Calculated properties

| Formula | Case | Functional | Remark | Fermi contact coupling A$_{iso}$ of ¹⁷O [MHz] | ¹⁷O hyperfine coupling A$_{xx}$ (smallest-magnitude principal value) [MHz] | Principal ¹⁷O HFCC (middle in magnitude) [MHz] | ¹⁷O hyperfine coupling A$_{zz}$ (largest-magnitude principal value) [MHz] |
|---|---|---|---|---|---|---|---|
| amorphous InGaZnO$_{4}$ | O atom (neighbours In at 2.04 Å (which has 4 O), In at 2.06 Å (5 O), In at 2.24 Å (6 O); 3.23 Å from the defect) at an O vacancy (charge +1; the missing O was bonded to 3 In and 1 Zn; nearest metals Zn at 1.8 Å, In at 2.0 Å, In at 2.3 Å, In at 2.5 Å and Ga at 3.6 Å) | LAK on r²SCAN geometries | not checked against measurements; a learned potential made the glass; this form is never the stable one in HSE06 | -39.2 | -27.4 | -27.5 | -62.8 |